First-principles data

HLaO [Fddd, #70] by PBE => longest H–neighbour distance in the first coordination sphere 2.410 Å
CsHSO4 [P21/c], -0.8% uniaxial strain along [100] by PBEsol => longest H–neighbour distance in the first coordination sphere 1.076 Å, average strain perpendicular to the loading direction 0.178 %
Br2HMgNa [Pmmm, #47] by PBEsol => longest H–neighbour distance in the first coordination sphere 1.855 Å
CdF3HMg [Cmcm, #63], at 3 GPa by PBEsol => longest H–neighbour distance in the first coordination sphere 1.760 Å, relative volume variation -3.769 %
H2KO3PTe [Cm, #8], +2.4% uniaxial strain along [010] by r²SCAN => longest H–neighbour distance in the first coordination sphere 1.015 Å, average strain perpendicular to the loading direction -0.728 %
CoHSe2 [Cmcm, #63], at 10 GPa by r²SCAN => longest H–neighbour distance in the first coordination sphere 1.694 Å, relative volume variation -9.220 %
monoclinic HNaO [P2_1/m, #11], -1% biaxial strain in the (001) plane by PBEsol => longest H–neighbour distance in the first coordination sphere 0.977 Å, (001) out-of-plane strain 0.476 %
Cs2F2GaH4Li [C2/m, #12], +2% uniaxial strain along [001] by PBEsol => longest H–neighbour distance in the first coordination sphere 1.725 Å, average strain perpendicular to the loading direction -0.150 %
α-GaHO2, +1.5% uniaxial strain along [010] by PBEsol => longest H–neighbour distance in the first coordination sphere 1.041 Å, average strain perpendicular to the loading direction -0.369 %
AlH3 [Pnnm], +2% uniaxial strain along [100] by PBEsol => longest H–neighbour distance in the first coordination sphere 1.758 Å, average strain perpendicular to the loading direction -0.485 %
CaH8Mg3 [Immm, #71] by PBEsol => longest H–neighbour distance in the first coordination sphere 2.384 Å
NaBH8O7 [P-1], +1% biaxial strain in the (001) plane by PBE+D3(BJ) => longest H–neighbour distance in the first coordination sphere 1.001 Å, (001) out-of-plane strain -0.849 %
HLaO2 [P2_1/m, #11], -1.5% biaxial strain in the (001) plane by r²SCAN => longest H–neighbour distance in the first coordination sphere 0.967 Å, (001) out-of-plane strain 1.232 %
HInO2 [Pmn2_1, #31], -2.4% biaxial strain in the (001) plane by PBE => longest H–neighbour distance in the first coordination sphere 1.055 Å, (001) out-of-plane strain 1.968 %
Li6S2HI [C2], +3% biaxial strain in the (001) plane by PBEsol => longest H–neighbour distance in the first coordination sphere 1.891 Å, (001) out-of-plane strain -2.616 %
FeHS2 [Cmcm, #63], at 6 GPa by PBEsol (remark: doubtful) => longest H–neighbour distance in the first coordination sphere 1.597 Å, relative volume variation -4.697 %
FeH2Ti [Cmmm, #65], -1.6% biaxial strain in the (001) plane by PBE => longest H–neighbour distance in the first coordination sphere 1.955 Å, (001) out-of-plane strain 1.334 %
H2MnFeO4 [Pmc21], -1.5% uniaxial strain along [010] by r²SCAN => longest H–neighbour distance in the first coordination sphere 0.995 Å, average strain perpendicular to the loading direction 0.361 %